Calculated properties

PBEsol run on VCu4 in C2/m, no. 12 (remark: not the ground state) finished: ⟨d⟩ from the Cu site to its 12 NNs = 2.554 Å
PBEsol run on Cu5In in C2/m, no. 12 finished: ⟨d⟩ from the Cu site to its 12 NNs = 2.629 Å
r2SCAN run on Cu5Sn in C2, no. 5 finished: ⟨d⟩ from the Cu site to its 12 NNs = 2.648 Å